compound	system	functional	remark	result
gaseous SbH2(NHMe)	name: dihydrido(methylamido)antimony	G0W0@ωB97X-D3(BJ)//ωB97X-D3(BJ)	not checked against measurements	ionization energy of occupied level 2, counted from the highest, degenerate levels grouped 9.6 eV; ionization energy of occupied level 3, counted from the highest, degenerate levels grouped 12.0 eV; ionization energy of occupied level 4, counted from the highest, degenerate levels grouped 12.5 eV; ionization energy of occupied level 5, counted from the highest, degenerate levels grouped 14.2 eV; ionization energy of occupied level 6, counted from the highest, degenerate levels grouped 14.9 eV; ionization energy of occupied level 7, counted from the highest, degenerate levels grouped 15.9 eV
Si(100)-(2×1), with one H on each dimer atom	one impact of a neutral 50 eV Ar atom, incident along the normal, on a line that passes 0.35 Å from H 1.4 Å above the top and 0.28 Å from Si at the top, slab at 0 K, depths below the host's highest atom, negative above it	r2SCAN molecular dynamics	one trajectory, not a mean	distance between the projectile and the closest atom at time 0.8 fs 2.94 Å; distance between the projectile and the closest atom at time 5 fs 2.31 Å; distance between the projectile and the closest atom at time 9.2 fs 1.75 Å; distance between the projectile and the closest atom at time 13.5 fs 1.47 Å; distance between the projectile and the closest atom at time 18 fs 1.85 Å; distance between the projectile and the closest atom at time 23.1 fs 1.43 Å
monoclinic HfO2(001)/amorphous SiO2 stack	Hf atom (bonded to 6 O at 2.02 to 2.39 Å and 1 N at 2.10 Å; bonded to the added N; 1.3 Å into the monoclinic HfO2 from the interface) at an O vacancy with added N (charge -1; 0.3 Å into the monoclinic HfO2 from the interface) in a stack	PBEsol ΔSCF on HSE06 geometries	atoms' shifts narrowly missed their lab check; one small model of the interface; the frozen core made Hf's shifts 21% too large in test molecules	Hf 4f core-level shift (CLS) referenced to the same atom in the defect-free cell -0.79 eV; Hf 4f chemical shift due to initial-state effects, relative to the same atom in the defect-free system -0.73 eV; screening part of the defect-induced Hf 4f core-level shift (same atom, with vs. without the defect) -0.06 eV
Co substituting for Si at the (101) twin boundary in MnP-type NiSi	0.99 solute atoms per nm²	PBEsol + Landauer transport	the same calculation in r2SCAN missed its lab check on pure metals' clean boundaries; a lower structure may exist; what a magnetic solute adds depends strongly on the functional; may not be converged	segregation-induced change in GB specific resistance 0.67 fΩ m²; RA product 2.28 fΩ m²; mean electron reflectivity 59.0 %; Landauer conductance per unit area 0.2589 ×10¹⁵ S/m²